First-principles data

rev-vdW-DF2 gives the band of the bend of IrH bonded to 9 Ir (the lower in wavenumber of 2 such; one mode per cell) at the reacting site after the step GeH4 → GeH3* + H* on bare Ir(111) surface (in-plane cell area of 1.0 nm²) (remark: not checked against measurements; the product may have lower forms) an infrared intensity I⊥ (per cell, field perpendicular to the surface plane) of 0.0 km/mol.

HSE gives a near-interface Si dangling bond (three N neighbours) with an extra Cl, Si3N4 on polar-face Al0.25Ga0.75N (5.1 Å into amorphous Si3N4 from interface 2 (N face, (000-1), of Al0.25Ga0.75N)) (remark: one site in one model; the site was built around H, so may be tight; a lower structure may be missing; not checked against measurements) a passivation reaction energy relative to Cl2 molecules, with the Fermi level at Al0.25Ga0.75N midgap (negative if exothermic) of -2.29 eV and a ΔEr of passivation by HCl releasing 1/2 H2 (ΔEr < 0 exothermic), EF = midgap of Al0.25Ga0.75N of -1.31 eV.

r²SCAN predicts that CdTe (F-43m) with Na on 3.12% of the Cd sites (4.5×10²⁰ cm⁻³) (periodic array of neutral dopants, at the undoped r2SCAN+rVV10 lattice, no spin-orbit coupling) (remark: the same calculation in HSE06 missed its lab check) has an absorption-edge blueshift of 0.289 eV, a free-hole optical mass m_opt of 0.651 m0 and an unscreened Drude plasma energy of 0.978 eV.

PBEsol on HSE06 geometries gives C on the O site in c-indium sesquioxide (charge +3, spin 1/2, about C1 symmetry, nucleus: In with 3 O at 2.01 to 2.32 Å and 1 C at 2.12 Å, with the most spin) (remark: this charge is never the stable one) an indium-115 quadrupole coupling constant eQV_zz/h of 357 MHz and a ∫(ρ↑ − ρ↓) dV over the atom's Voronoi cell of 0.161 electrons.

HSE gives a Cu–Ca defect pair (Cu_i–Ca_Hf) in m-hafnium dioxide (charge 0, spin 1/2, about C1 symmetry, nucleus: O with 1 Cu at 1.90 Å, 2 Hf at 2.05 to 2.13 Å and 1 Ca at 2.32 Å, 1.9 Å from the atom with the most spin) an isotropic hyperfine interaction with the oxygen-17 nucleus of -34.7 MHz, a uniaxial hyperfine constant b of the oxygen-17 nucleus (A∥ = a + 2b) of -15.9 MHz, a nuclear quadrupole coupling constant of ¹⁷O of -3.55 MHz, an asymmetry parameter η of 0.45, a ∫(ρ↑ − ρ↓) dV over the atom's Voronoi cell of 0.088 electrons and an integrated s spin density inside the atomic PAW sphere of 0.005 electrons.

optB88-vdW//rev-vdW-DF2 predicts that the reaction RhO(Cp)* → Rh(Cp)* + O* on Rh(100) (remark: the same calculation in rev-vdW-DF2 missed its lab check; a bond is so stretched that an adsorbate may be little more than its pieces; the barrier may be far too high, as the path may not begin at the reactant's lowest pose) has an energy barrier for the surface reaction from the adsorbed initial state of 0.70 eV.

r²SCAN gives an O atom (bonded to 2 Ga and 1 Zn; 2.95 Å from the defect) at an O vacancy (charge 0; the missing O was bonded to 1 In, 1 Ga and 2 Zn; nearest metals Ga at 1.6 Å, Zn at 1.7 Å, In at 2.1 Å, Zn at 2.6 Å and Ga at 3.3 Å) in amorphous 1:1:4 indium-gallium-zinc oxide (remark: not checked against measurements; a learned potential made the glass; with the core hole its sign may differ) an initial-state oxygen 1s core-electron binding energy minus its mean value in the film without defects of -0.26 eV and an O 1s binding energy shift in the initial-state approximation, relative to the same atom without the defect of -0.08 eV.

r²SCAN predicts that a Ga atom (bonded to 4 O; 3.48 Å from the defect) (the higher in shift of 2 such) at an O vacancy (charge +2; the missing O was bonded to 3 Ga; nearest metals Ga at 2.4 Å, Ga at 2.7 Å, Ga at 2.9 Å, Ga at 3.3 Å and Ga at 3.5 Å) in amorphous 1:4:1 indium-gallium-zinc oxide (remark: not checked against measurements; a learned potential made the glass; without the cell's charged background, about 0.2 eV higher per unit of positive charge; with the core hole its sign may differ) has an initial-state gallium 1s core-electron binding energy minus its mean value in the film without defects of 0.60 eV and a Ga 1s binding energy shift in the initial-state approximation, relative to the same atom without the defect of 0.16 eV.

HSE06+D3(BJ)//r2SCAN+rVV10 gives a 4-atom Mg cluster on α-cristobalite SiO2(101) with 4.9 F per nm² (lowest form found, unreacted with the surface) (remark: the same calculation in r2SCAN+rVV10 missed its lab check) an island binding energy per atom with respect to well-separated adatoms (> 0 if bound) of 0.22 eV, an Eb = (E_slab + n E_atom − E_cluster/slab)/n of 0.48 eV and a fragmentation energy into adsorbed clusters of 2 and 2 atoms of 0.61 eV.

HSE gives an O–O defect pair (O_N–O_N) in h-boron nitride [P6_3/mmc] (at the measured lattice, charge +1, spin 1/2, about Cs symmetry, nucleus: N with 3 B at 1.44 Å, 3.11 Å from the atom with the most spin) a smallest-magnitude principal value of the ¹⁴N hyperfine tensor of 7.46 MHz, a principal component of A(¹⁴N) with the second-largest magnitude of 7.46 MHz, an A(¹⁴N) principal value (largest in magnitude) of 13.2 MHz and a core spin-polarisation contribution to the ¹⁴N Fermi contact term of -1.56 MHz.

optB88-vdW//rev-vdW-DF2 gives CH3O adsorbate on NiAl(100), Al-terminated (remark: the same calculation in rev-vdW-DF2 missed its lab check) a formation energy relative to CH4(g), H2O(g) and H2(g) of -0.98 eV.

r²SCAN predicts that F trapped at a vacancy of Ti in TiTaN2 [I41/amd] (F next to 6 N and 2 Ta and 1 Ti, including the vacancy's formation, F taken from HF with release of H2, removed Ti referred to the pure element) (remark: not checked against measurements; the real crystal is probably full of vacancies, unlike this ideal one) has a solution energy without ZPE correction of 3.38 eV and a ZPE-corrected solution energy of 3.34 eV.

PBEsol on r2SCAN geometries predicts that Zn on Al's site in OsAl [Pm-3m] (rich limits set by the pure elements or spontaneous vacancies, ignoring other compounds) (remark: not checked against measurements) has a defect formation energy of dissolved Zn, Os-rich chemical potentials, bulk Zn reference of 0.96 eV and a defect formation energy of dissolved Zn, Al-rich chemical potentials, bulk Zn reference of 1.67 eV.

binary-encounter-Bethe (BEB) theory on G0W0 levels//ωB97X-D3(BJ) gives gaseous Sb(CF3) (name: (trifluoromethyl)antimony) (remark: not checked against measurements) a total electron impact ionisation cross-section at 70 eV of 9.14 Å², a total electron impact ionisation cross-section at 100 eV of 9.19 Å², a total electron impact ionisation cross-section at 200 eV of 7.75 Å², a total electron impact ionisation cross-section at 500 eV of 4.84 Å² and a total electron impact ionisation cross-section at 1000 eV of 3.02 Å².

r2SCAN+rVV10 predicts that a (101)-oriented TiO2/HfO2 superlattice in the rutile structure (layers alternately 1 and 3 cation planes thick, stress-free, Pc space group) (remark: not checked against measurements) has a fraction of O character at the top of the valence band of 0.99, a normalized projection of the CBM onto Ti atoms of 0.88 and a normalized projection of the CBM onto O atoms of 0.08.

r²SCAN predicts that an In atom (bonded to 4 O; 3.48 Å from the defect) at an O vacancy (charge 0; the missing O was bonded to 2 In and 2 Zn; nearest metals In at 1.5 Å, Zn at 2.0 Å, In at 2.5 Å, Zn at 2.5 Å and Zn at 3.3 Å) in a-In-Zn-O (cation ratio In:Zn = 1:5) (remark: not checked against measurements; a learned potential made the glass; includes a lasting rearrangement of the glass; with the core hole its sign may differ) has an initial-state indium 1s core-electron binding energy minus its mean value in the film without defects of 0.22 eV and an In 1s binding energy shift in the initial-state approximation, relative to the same atom without the defect of -0.03 eV.

r²SCAN gives a Zn atom (bonded to 4 O; 2.95 Å from the defect) at interstitial H (charge -1; as a hydroxyl; nearest metals In at 2.3 Å, Zn at 2.5 Å, In at 2.5 Å, In at 2.7 Å and Zn at 3.0 Å) in amorphous 5:1:3 indium-gallium-zinc oxide (remark: not checked against measurements; a learned potential made the glass; metals trap two of the electrons, and in HSE06 such forms are almost never as stable as charge +1; includes a lasting rearrangement of the glass; without the cell's charged background, about 0.2 eV higher per unit of positive charge; with the core hole its sign may differ) an initial-state zinc 1s core-electron binding energy minus its mean value in the film without defects of -0.09 eV and a Zn 1s binding energy shift in the initial-state approximation, relative to the same atom without the defect of 0.01 eV.

RPBE predicts that a N–Cl defect pair (N_S–Cl_S) in 2H-molybdenum(IV) sulfide (2H polytype, at the measured lattice, charge 0, C3v symmetry, local vibrational mode: the 3rd highest of 3, mostly of atoms other than the defect's N, in a phonon gap) (remark: its lab check passed, but had no case like this) has a harmonic vibrational wavenumber of 252 cm-1.

r²SCAN gives a Ga atom (neighbours O at 1.84, 1.89, 1.94, 2.00 and 2.05 Å; nearest metal Ga at 3.04 Å; 2.52 Å from the defect) at interstitial H (charge +1; as a hydroxyl; nearest metals Ga at 2.4 Å, Ga at 2.5 Å, Ga at 3.0 Å, Ga at 3.1 Å and Ga at 3.2 Å) in amorphous Ga2O3 (remark: such values missed their lab check; a learned potential made the glass) a C_Q (e²qQ/h) of ⁷¹Ga of -11.8 MHz and an electric field gradient asymmetry parameter of 0.80.

r2SCAN+rVV10 gives initially bare Al(100), after adsorbing 12.6 N per nm² (1.27 nm² cell) (remark: a rebuilt layer, which a real surface needn't reach) a ⟨q_Bader⟩ before modification, surface Al sites taking up 3 added N of 0.00 e, a ⟨q_Bader⟩ after modification, surface Al coordinated by 3 added N of 2.42 e, an initial mean bond distance to back-bonded Al neighbours, intact bonds, for surface Al that takes up 3 added N of 2.838 Å and a ⟨d(Al–Al)⟩ of the intact back bonds after modification for surface Al bonded to 3 of the added N atoms of 3.079 Å.

PBEsol ΔSCF on r2SCAN+rVV10 geometries gives a C atom (in a molecule with no bond to the surface; bonded to 3 H and N; one of 8 alike) of intact adsorbed Sn(NMe2)4 on β-Si3N4(0001) with 6.0 NH2 and 6.0 NH per nm² (coverage 0.67 per nm²) (remark: not checked against measurements) a C 1s BE shift vs. C bonded to 3 H and N in Sn(NMe2)4(g) of -0.53 eV.

GGA-PBEsol gives TiO2 in the rutile structure with Zn on 1 of the Ti sites and H on 2 of the interstitial sites in 16 formula units (lowest-energy arrangement identified, zero stress, space group P1, ideal rutile cell setting with a ≤ b) (remark: not checked against measurements; the rutile cell can't hold a distortion that may lower it) an a-axis lattice constant of 4.552 Å, a b-axis length of 4.684 Å, a unit-cell dimension c of 2.947 Å, a volume per formula unit of 31.42 Å³ and a largest departure of a unit-cell angle from 90° of 0.6 °.

rev-vdW-DF2 gives the band of the Ga-O stretch of O bonded to Ga and Si (one mode per cell) at the reacting site after the step O-SiH2(NEt2)* + H2O → O-SiH2(OH)* + HNEt2 (earlier: SiH2(NEt2)2 binds at O-H and loses NEt2 as HNEt2) on amorphous InGaZnO4 with 6.9 OH/nm² (in-plane cell area of 1.2 nm²) (remark: one small patch, and a learned potential made the glass; the product may have lower forms) a mean bond length ⟨r⟩ of the stretching bonds of 1.809 Å.

HSE predicts that Cd on Ga's site next to In on Ga's site in wurtzite GaN [P63mc] (charge +1, spin 1, about C1 symmetry, nucleus: Cd with 4 N at 2.11 to 2.20 Å, part of the defect, 2.19 Å from the atom with the most spin) has a ∫(ρ↑ − ρ↓) dV over the atom's Voronoi cell of 0.073 electrons, an integrated s spin density inside the atomic PAW sphere of -0.034 electrons, a Np↑ − Np↓ in the atom's PAW sphere of 0.047 electrons, an integrated d spin density inside the atomic PAW sphere of 0.078 electrons and a f component of the site's PAW-sphere spin magnetisation of 0.006 electrons.